DFT results

crystal  symmetry  functional  remark  result
monoclinic Au2CaSnS3Te  Cm  r²SCAN+SOC  doubtful  orientationally averaged effective hole mass (harmonic average) 0.662 m0
Li2CdPbO4  I-42m  TASK  doubtful  orientationally averaged effective hole mass (harmonic average) 3.312 m0
trigonal GaSnO3  P-31m  GGA-PBEsol  -  orientationally averaged effective hole mass (harmonic average) 0.698 m0; Hill-averaged shear modulus G_H 43.99 GPa; E_VRH 116.4 GPa; C11 225.6 GPa; C12 88.19 GPa
monoclinic Zn7SeS5Te  Cm  PBEsol+D3(BJ)  -  orientationally averaged effective hole mass (harmonic average) 0.375 m0